DFT results

compound; case; method; remark; result
amorphous SiO2 dried to 1.4 free OH per nm², with strained Si atoms exposed; inhibitor layer of butanethiol (bound by BuSH → C4H9S* + H*, opening a bond of the surface), 1.45 nm² periodic slab model; optB88-vdW//r2SCAN+rVV10; "r2SCAN+rVV10 missed its lab check on layers' densities and losses; one more molecule would fit; one patch of a glass that a learned potential made; sensitive to the site; the slab has a lower form"; saturation coverage θ_sat (filled until no sites remain or further molecules gain over 1.3 eV less than the first) 0.7 molecules per nm²
amorphous Si3N4 with surface densities of 4.3 NH2 and 4.3 NH per nm²; inhibitor layer of pyrrole (bound by pyrrole → C4H4N* + H*, opening a bond of the surface), 1.16 nm² periodic slab model; r2SCAN+rVV10; "this method missed its lab check on layers' densities and losses; one more molecule would fit; one patch of a glass that a learned potential made; sensitive to the site; the slab has a lower form; this layer may not form"; saturation coverage θ_sat (filled until no sites remain or further molecules gain over 1.4 eV less than the first) 1.7 molecules per nm²
clean Mo(110) surface; inhibitor layer of CF3COOH (bound by CF3COOH → C2OF3* + O* + ½ H2), 1.54 nm² periodic slab model; optB88-vdW//r2SCAN+rVV10; "r2SCAN+rVV10 missed its lab check on layers' densities and losses; the first product reacted further"; saturation coverage θ_sat (filled until no sites remain or further molecules gain over 2.0 eV less than the first) 3.9 molecules per nm²
hydroxylated monoclinic ZrO2(-111) facet bearing 4.5 bridging OH groups per square nanometer; inhibitor layer of pyridine (bound by pyridine → pyridine*), 1.33 nm² periodic slab model; HSE06-D3(BJ)//r2SCAN+rVV10; "r2SCAN+rVV10 missed its lab check on layers' densities and losses; this layer may not form"; saturation coverage θ_sat (filled until no sites remain or further molecules gain over 0.5 eV less than the first) 3.8 molecules per nm²